Simulation summary

According to r²SCAN shifted to the HSE06 gap, trigonal K3Mg2CdF9 (No. 164) has an energy at which direct absorption first reaches 1 per micrometre of 8.22 eV, a calculated optical absorption onset relative to E_g of 0.54 eV, an energy at which direct absorption first reaches 10 per micrometre of 8.61 eV, an α at 589 nm (direct transitions only) of 0.00 per μm and an ideal solar cell efficiency for a 0.5 μm thick absorber with direct absorption only of 0.0 %.
According to r²SCAN+rVV10 shifted to the HSE06 gap, monoclinic CsNaAgBr3 (No. 11) has an energy at which direct absorption first reaches 1 per micrometre of 3.77 eV, a calculated optical absorption onset relative to E_g of 0.03 eV, an energy at which direct absorption first reaches 10 per micrometre of 4.21 eV, an α at 589 nm (direct transitions only) of 0.00 per μm and an ideal solar cell efficiency for a 0.5 μm thick absorber with direct absorption only of 0.4 %.